compound  space group  system  method  remark  result
diamond (carbon)  -  Y(C), under the most favourable growth conditions for the dopant, Δμ_Y = -1.45 eV and Δμ_C = 0.12 eV relative to the elemental phases  r2SCAN with HSE06 band edges  not converged with the cell's size; the defect may not keep this charge in a larger cell; an unsure finite-size correction; not checked against measurements  formation energy with Fermi level at valence band top (charge +3) 17.41 eV
SiHCH3 adsorbed on Si-terminated t-WSi2(112)  -  -  rev-vdW-DF2  -  net Bader charge on the adsorbate 0.25 e; work function change on adsorption (one adsorbate per 1.24 nm²) -0.17 eV; highest harmonic wavenumber of the adsorbate 3016 cm-1
gaseous WOCl  -  name: chlorooxotungsten  binary-encounter-Bethe (BEB) theory on Hartree-Fock orbitals with an ωB97M-V threshold  not checked against measurements; Hartree-Fock's electronic state may differ from DFT's  electron-impact ionization rate coefficient (Maxwellian electrons, kT = 2 eV) 2.1e-16 m³/s; electron-impact ionization rate coefficient (Maxwellian electrons, kT = 3 eV) 1.7e-15 m³/s; electron-impact ionization rate coefficient (Maxwellian electrons, kT = 5 eV) 1.2e-14 m³/s; electron-impact ionization rate coefficient (Maxwellian electrons, kT = 10 eV) 6.1e-14 m³/s
amorphous InGaZnO4 generated with a cooling rate of 3 K/ps  -  O atom (bonded to 2 Ga and 2 Zn at 1.89 to 2.30 Å), melt-quench model no. 5, without defects  LAK on r2SCAN geometries  such values missed their lab check; a learned potential made the glass  quadrupole coupling C_Q of ¹⁷O 3.29 MHz
clean TiN(100) vs. a-SiO2 with 4.1 OH/nm²  -  initial uptake of MoOCl4 after the inhibitor trimethoxy(propyl)silane (100 Pa; a full layer wherever it stays), 10 Pa precursor partial pressure  transition-state theory on r2SCAN+rVV10 (no better than guessing on published processes)  this method missed its lab check on sticking probabilities; first steps on ideal surfaces, not a film's selectivity; one patch of a glass that a learned potential made; the slab has a lower form; this approach missed its lab check on selectivity; uptake on TiN(100) may be too high  log10 of the uptake rate on TiN(100) over that on SiO2 (250 °C) 1.2; log10 of the uptake rate on TiN(100) over that on SiO2 (400 °C) 1.8; log10 of the uptake rate on TiN(100) over that on SiO2 (550 °C) 2.3
electron ionization of gaseous RuCl2(CO) with neutral loss of RuCl2 to leave CO⁺ and 2 free electrons  -  -  B2GP-PLYP-D3(BJ)//ωB97X-D3(BJ)  not checked against measurements  thermochemical threshold energy at 0 K 15.41 eV
one Cl atom replacing one O atom in a-Ga2O3  -  EF = E_CBM, μ referenced to ½Cl2 and ½O2  DD-PBE0  a learned potential made the glass; not checked against measurements  standard deviation over sites of the formation energy (charge +1) 0.52 eV; standard deviation over sites of the formation energy (charge -1) 0.65 eV
an SnS-type monolayer of GeSe  -  at +2% biaxial strain, relaxed from a polar start  DFT (LDA)  not checked against measurements  2D stress along the armchair axis (positive if tensile) 1.06 N/m; 2D stress along the zigzag axis (positive if tensile) 1.56 N/m
HF-induced Si–C bond scission in SiF3–CH3 (low-k OSG cluster model) in water  -  no further explicit waters, etchant at 1 mol/L, direct path with no adduct  PBE0-D3(BJ)/SMD//B3LYP-D4  this method missed its lab check; the change with temperature is unreliable  log10 of the Eyring rate per bond in s⁻¹ (80 °C, 1 mol/L of etchant) -12.3
antiphase boundary on (0 1 1) with displacement vector 1/2[1 0 0] in fluorite NiSi2  -  -  DFT (r2SCAN)  -  radius of the largest interstitial hole, to the nearest nucleus 2.33 Å
CuAu-I ordered GaInAs2  P-4m2  Sb(Ga), In and Ga in alternate (001) planes (the real alloy is mostly random), charge +2, atom: As with 1 Ga at 2.53 Å, 1 Sb at 2.63 Å and 2 In at 2.67 Å, 2.6 Å from the defect  HSE06 ΔSCF on r2SCAN geometries  such values missed their lab check; one k-point can split like atoms by about 0.3 eV  core-level As 3d binding-energy shift (relative to the perfect crystal) 0.98 eV
non-crystalline Si3N4 with 4.3 surface NH2 and 4.3 surface NH per square nanometer  -  reaction N-H* + Hf(NMe2)4 → N-Hf(NMe2)3* + HNMe2 (Hf(NMe2)4 = tetrakis(dimethylamido)hafnium), supercell area 1.16 nm², p_gas = 10 Pa  transition-state theory on ωB97M-V//r2SCAN+rVV10  r2SCAN+rVV10 missed its lab check on sticking probabilities; crowded by its periodic images; its edge-sharing tetrahedra may be unusually reactive; one patch of a glass that a learned potential made; the adsorbed molecule has a nearly broken bond; the slab has a lower form  Arrhenius activation energy of the reaction from the adsorbed state (250 °C) 0.37 eV; log10 of the rate constant of the reaction from the adsorbed state in s⁻¹ (250 °C) 9.5
clean Si(001) 2×1  -  reaction SiH3CH3(g) → SiH2CH3* + H* (dissociative adsorption; SiH2CH3 goes to the Ge atom and H to the Si atom) at neighbouring atoms of two dimers in one row (bare Si and bare Ge), in-plane supercell area 2.36 nm²  rev-vdW-DF2//r2SCAN+rVV10  not checked against measurements  adsorption energy before reaction (negative if bound) -0.50 eV
V_O containing one H in amorphous In_2Ga_1Zn_2O_x  -  mean across sites  DD-PBE0  a learned potential made the glass; not checked against measurements  lowest single-hop barrier (charge +1, H moves among the metals) 1.76 eV
the reaction RuO(CH2CHCH2)* → Ru(CH2CHCH2)* + O* on Ru(0001)  -  -  RPBE//rev-vdW-DF2  -  activation barrier from the adsorbed reactant 0.03 eV
gaseous Y(SH)  -  name: (sulfanyl)yttrium  ωB97M-V//ωB97X-D3(BJ)  -  ground-state spin multiplicity 1
surface reaction CH3OH(ads) + F(ads) → CH3O(ads) + HF(ads) on Mo(111)  -  -  optB88-vdW//rev-vdW-DF2  the same calculation in rev-vdW-DF2 missed its lab check; a lower minimum lies just before the saddle  activation barrier from the separately adsorbed reactants 0.44 eV
isolated Mo adatom on one Pd layer pseudomorphic with Cu(100)  -  -  RPBE  the same calculation in r2SCAN+rVV10 missed its lab check on metal adatoms; the adatom is metastable, as it's lower once it enters or rearranges the surface; the adatom is partly embedded, or the surface buckles under it; functionals disagree on its spin; the added element's arrangement is assumed  adsorption energy from the free atom (negative if bound) -3.188 eV
perovskite SrTiO3 with 2 Nb substituting for Ti and 1 Sr vacancy per 8 formula units  -  stress-free P2 cell, most stable ordering found, pseudocubic frame with a ≤ b ≤ c, single-domain state at 0 K, strain held fixed  DFT (PBEsol)  the same calculation in r2SCAN+rVV10 missed its lab check; the cell is polar, so this may be a frozen ferroelectric's response; omits the quantum motion that keeps real SrTiO3 non-polar  permittivity between fields of ±1 MV/cm (along b) 220; polarization induced by 1 MV/cm (along b) 19.38 μC/cm²; energy density stored at 1 MV/cm (along b) 7.01 J/cm³
gas-phase reaction Mo(OiPr)6 → Mo(OH)(OiPr)5 + propene  -  -  r2SCAN-D4//PBE0-D3(BJ)  not checked against measurements  activation enthalpy at 298 K (one step) 215.3 kJ/mol
vacant N site near the junction of Si2N2O with the (001) surface of Si  -  3-coordinated site (all Si) in amorphous Si2N2O, 0.7 Å away from interface 2  hybrid DFT (HSE06)  one site in one model; the defect moves or rebonds away from this site; this method missed its lab check  isotropic Si-29 hyperfine coupling of the atom with the most spin (charge state 0) -249.7 MHz
wurtzite cadmium sulfide  -  Al(i)  hybrid DFT (HSE06)  a lower state may be missing; the guest may have taken a host atom's site; a charge may not be stable; this method missed its lab check  transition level above valence band (+3/+2) 1.58 eV; transition level below conduction band (+3/+2) 0.64 eV; transition level above valence band (+2/+1) 1.79 eV; transition level below conduction band (+2/+1) 0.44 eV
amorphous 1:1:2 indium-gallium-zinc oxide  -  O atom (neighbours Ga at 1.84 Å (which has 4 O), Ga at 1.87 Å (5 O), Zn at 2.02 Å (4 O)), melt-quench model no. 4, without defects  LAK ΔSCF on r2SCAN geometries  not checked against measurements; a learned potential made the glass  core-level O 1s binding-energy shift (relative to its element's mean in the defect-free film) 0.03 eV
α-quartz silica  P3_221  H(i)–Sn(Si) complex, charge +1, C1 symmetry, atom: the defect's H, with 1 O as neighbours  DFT (r2SCAN)  -  single-atom (Einstein) wavenumber (stiffest axis, with all other atoms held) 3215 cm-1; single-atom (Einstein) wavenumber (middle axis, with all other atoms held) 1188 cm-1; single-atom (Einstein) wavenumber (softest axis, with all other atoms held) 622 cm-1